{"compound": "a-In–Ga–Zn–O with cation ratio In:Ga:Zn = 2:1:2", "system": "O atom (neighbours Ga at 1.90 Å (which has 4 O), Zn at 2.07 Å (5 O), In at 2.08 Å (4 O), Zn at 2.08 Å (3 O); 2.57 Å from the defect) at interstitial H (charge -1; as H on metal; nearest metals Zn at 1.6 Å, In at 2.1 Å, In at 2.6 Å, In at 3.0 Å and In at 3.4 Å)", "method": "HSE06 ΔSCF on r²SCAN geometries", "remark": "not checked against measurements; a learned potential made the glass; usually not the lowest form at this charge; without the cell's charged background, about 0.2 eV higher per unit of positive charge", "oxygen 1s core-level binding energy minus its mean value in the film without defects [eV]": -0.03}